{"compound": "Li2O", "space_group": "Pnma", "system": "(010) surface, 7.7 Å film", "method": "r2SCAN+rVV10", "E_vac − E_VBM [eV]": 4.21}
{"compound": "CsMo3Te3", "space_group": "P63/m", "method": "LDA", "remark": "doubtful: it includes the strain energy of another functional's geometry", "formation energy [eV atom⁻¹]": -0.47}
{"compound": "CdZn4O5(100)", "space_group": "I-4", "system": "11.0 Å thick layer", "method": "HSE06", "calculated band gap E_g [eV]": 2.15}
{"compound": "Rh2PdSi2", "space_group": "P4/mbm", "method": "GGA-PBEsol", "formation energy [eV atom⁻¹]": -0.79}
{"compound": "LaHfRh2", "space_group": "P4/mmm", "system": "(110) surface, 6.9 Å film", "method": "HSEsol", "remark": "doubtful: it includes the strain energy of another functional's geometry", "surface energy σ [J/m^2]": 1.31}
{"compound": "Y2Ag", "space_group": "P-62m", "method": "rMS-RPBEl", "remark": "doubtful: it includes the strain energy of another functional's geometry", "formation energy [eV atom⁻¹]": -0.22}
{"compound": "Hf3TiS8", "space_group": "R-3m", "system": "2D slab, 1-layer-thick film", "method": "r2SCAN+SOC", "remark": "doubtful: it includes the strain energy of another functional's geometry", "formation energy [eV atom⁻¹]": -1.72}
{"compound": "Ga2TeS", "system": "substitutional Zn impurity at the Ga site (next to 1 Ga, 1 S and 2 Te) in a sheet, substituted fraction x = 1/16", "method": "r²SCAN", "a [Å]": 3.887, "lattice parameter b [Å]": 6.655, "vertical distance between the top and bottom atoms [Å]": 5.220, "average distance from the dopant site to its 4 nearest neighbors [Å]": 2.504, "relative change in area per atom [%]": 0.939}
{"compound": "Pt6Al3In5Si", "space_group": "R3", "method": "MACE-MPA-0 (machine-learned potential)", "S-wave velocity of the polycrystalline material [km/s]": 1.630, "Debye temperature (elastic) [K]": 206.4}
{"compound": "AuTlBr4", "space_group": "C2/m", "system": "substitutional Ga impurity at the Tl site, 20% Ga doping", "method": "LDA", "calculated maximum gap around the Fermi energy [eV]": 0.542, "calculated highest occupied to lowest unoccupied eigenvalue gap [eV]": 0.542}
{"compound": "V3W3Cr2", "space_group": "Immm", "method": "r²SCAN", "near-Fermi-level density of states (DOS, window half-width ≈ 0.2 eV) [states/eV per atom]": 0.573}
{"compound": "KLiO(001)", "space_group": "Cmce", "system": "12.8 Å thick layer", "method": "WC", "remark": "doubtful: it includes the strain energy of another functional's geometry", "surface energy σ [J/m^2]": 0.95}
{"compound": "HNiOCl", "space_group": "P63mc", "system": "(11-20) surface, 5.0 Å film", "method": "r2SCAN+rVV10", "E_vac − E_VBM [eV]": 6.53}
{"compound": "WP4", "space_group": "C2/c", "system": "As substituting for P (next to 2 P and 2 W), 1 in 24", "method": "r2SCAN+SOC", "near-Fermi-level density of states (DOS, window half-width ≈ 0.4 eV) [states/eV per atom]": 0.126}
{"compound": "Ca4YSe5(110)", "space_group": "I4/m", "system": "13.0 Å thick layer", "method": "r2SCAN+rVV10", "near-Fermi-level density of states (DOS, window half-width ≈ 0.2 eV) [states/eV per atom]": 0.257}
{"compound": "RbHg2ScTe4", "space_group": "I222", "method": "MACE-MPA-0 (machine-learned potential)", "average volume per atom [A^3/atom]": 42.9}